According to DFT (PBEsol), the neutral C vacancy in C2PSc6Se3 (P-1) (supercell of 36 atoms) has a DOS within ~0.4 eV of E_F of 0.302 states/eV per atom. At the DFT-LDA level, a neutral Ta vacancy (11-fold site) in a sheet of Ta2Te3 (30-atom cell) shows a DOS within ~0.4 eV of E_F of 0.433 states/eV per atom. At the MGGAC level, substitutional Cd on the Cr site in CrRh3 intermetallic (Pm-3m) (site fraction 1/8) shows a DOS within ~0.4 eV of E_F of 0.954 states/eV per atom, a spin polarization near E_F of 22.89 %, a total magnetic moment per cell of 13.33 μ_B and a maximum local spin moment of 3.010 μ_B. At the optPBE-vdW level, AuCu7Sn8 intermetallic (P-3m1) shows a DOS within ~0.4 eV of E_F of 0.344 states/eV per atom. According to r2SCAN+SOC, neutral antisite Al on the Rh sublattice (site 3 of 5) in Rh14CuAl intermetallic (P4/mmm) (supercell of 32 atoms) has a DOS within ~0.4 eV of E_F of 1.178 states/eV per atom. At the DFT (PBEsol) level, Co2RuNiCu3 intermetallic (Amm2) shows a DOS within ~0.4 eV of E_F of 1.155 states/eV per atom, a spin polarization near E_F of -4.44 %, a maximum local spin moment of 1.435 μ_B and a formation energy referenced to the I4mm phases of Co3NiCu3 and Ru3NiCu3 of 37.25 meV per atom. At the BEEF-vdW level, Pd substituting for Rh in BaRhPt2Ga4 (R-3m) (1 in 4) shows a DOS within ~0.4 eV of E_F of 0.425 states/eV per atom. At the r2SCAN meta-GGA level, neutral antisite Zn on the W sublattice in HfWZn4 intermetallic (F-43m) (supercell of 24 atoms) shows a DOS within ~0.4 eV of E_F of 0.369 states/eV per atom. According to r2SCAN meta-GGA, neutral antisite Y on the Ru sublattice in YRuPdSi2 (yttrium ruthenium palladium silicide) (I-4m2) (supercell of 25 atoms) has a DOS within ~0.4 eV of E_F of 0.347 states/eV per atom. According to HSE06 hybrid DFT, a neutral Ni vacancy (site 2 of 2) in TaNi6Ga (P-6m2) (24-atom cell) has a DOS within ~0.4 eV of E_F of 0.340 states/eV per atom. According to WC, substitutional Sb on the Rh site in L12 Rh3V (site fraction 1/24) has a DOS within ~0.4 eV of E_F of 0.842 states/eV per atom. At the DFT (PBEsol) level, substitutional In on the Ga site (site 2 of 2) in Rh4CuZnGa2 intermetallic (P4/mmm) (site fraction 1/8) shows a DOS within ~0.4 eV of E_F of 0.651 states/eV per atom.